Computed values

Task: estimate the DD-PBE0 on HSE06 geometries result for Li substituting for Al complexed with C substituting for N (Li_Al–C_N) in w-aluminum nitride (charge -2, spin 1/2, about C3v symmetry, nucleus: Al with 4 N at 1.90 to 1.94 Å, 2.8 Å from the atom with the most spin).
Answer: ²⁷Al quadrupolar coupling constant 5.28 MHz and Voronoi spin population of the atom 0.012 electrons

Task: estimate the DD-PBE0 on HSE06 geometries result for Zr substituting for Al complexed with Y substituting for Al (Zr_Al–Y_Al) in α-alumina (charge -1, spin 1, about C1 symmetry, nucleus: Al with 6 O at 1.74 to 2.04 Å, 3.31 Å from the atom with the most spin).
Answer: ²⁷Al quadrupolar coupling constant -11.0 MHz and Voronoi spin population of the atom 0.005 electrons